Compound & Space group & System & Method & Remark & Result & lab value \\
\hline
Mo1 Nb1 Se4 & - & 2D form & SCAN & doubtful & electronic density of states near the Fermi level (within about 0.4 eV) 0.494 states/eV per atom & - \\
monoclinic Mo1 Re1 S4 & No. 12 & 2D form, 2-layer & PBE+D3(BJ) & - & cleaving energy 0.60 J/m2 & - \\
wolframite-type NiWO$_{4}$ & - & (001) slab, slab thickness = 9.8 Å & PBE+U & - & net magnetization 0.33 Bohr magnetons per atom & - \\
cubic Fe1 In2 O4 & No. 227 & - & DFT-PBEsol & - & formation energy from the elements -1.36 eV/atom & - \\
tetragonal Al6 Ta1 Ti1 & No. 123 & vanadium at the Ti position, +1% biaxial strain in the (001) plane, 1/4 doping & DFT-PBE & - & unit cell dimension a 3.887 angstrom; cell parameter along the c axis 8.530 angstrom; average bond length at the dopant site (12 nearest neighbors) 2.815 angstrom; ΔV$_{atom}$/V$_{atom}$ -0.583 % & - \\
WC-type TaC & - & (11$\bar{2}$0) slab, slab thickness = 7.6 Å & DFT-PBEsol & - & calculated band gap 0.00 eV & - \\
Ge5SiN8 & I-4 & neutral Si interstitial, 28-atom cell, from the pure elements & PBE+D3(BJ) & doubtful: it includes the strain energy of another functional's geometry & energy of formation 5.31 eV & - \\
rock-salt MgO & - & (001) slab, slab thickness = 8.4 Å & DFT-PBE & - & CBM depth below vacuum 1.57 eV & MgO (rocksalt, Fm-3m): electron affinity 0.85 eV (300 K) \\